Calculated properties

the aqueous half-reaction [Ti(OH)4(H2O)2] + e⁻ ⇌ [Ti(OH)4(H2O)2]⁻ by PBE0-D3(BJ)/SMD//B3LYP-D4 with 12 explicit outer waters (remark: the method's mean absolute error on like measurements is 0.19 V) → standard half-cell reduction potential versus SHE -0.75 V
baddeleyite-type HfO₂, Ag incorporated on the Hf sublattice, charge -1, atom: O with 1 Ag at 1.96 Å and 2 Hf at 2.03 to 2.16 Å, 2.0 Å from the defect by r2SCAN ΔSCF (remark: such values missed their lab check) → O 1s BE shift referenced to the same crystallographic site in the pristine host -0.27 eV, ΔEB(O 1s) relative to the perfect-crystal O site average -0.52 eV, initial-state O 1s binding-energy shift with respect to the corresponding site in the pristine crystal 0.38 eV, ΔEB(O 1s) due to final-state effects (vs. the same site in the pristine host) -0.65 eV